Calculated properties

- tetragonal YBa2Cu3O6 (#123), (101) slab, 11.1 Å film: PBE density of electronic states g(E) within roughly 0.2 eV on either side of the Fermi level 0.426 states/eV per atom
- Bi3Se4 (#166): LDA density of electronic states g(E) within roughly 0.2 eV on either side of the Fermi level 0.390 states/eV per atom
- Fe, (001) film, about 10 Å thick, with Ru for the outermost Fe: PBE density of electronic states g(E) within roughly 0.2 eV on either side of the Fermi level 0.984 states/eV per atom, spin polarisation in the vicinity of the Fermi level 22.17 %, maximum site-projected spin moment 2.492 Bohr magnetons
- MnZnS2, (110) film, about 7 Å thick ({100} on the underlying cubic axes): r2SCAN density of electronic states g(E) within roughly 0.2 eV on either side of the Fermi level 0.117 states/eV per atom, spin polarisation in the vicinity of the Fermi level 11.93 %, maximum site-projected spin moment 4.225 Bohr magnetons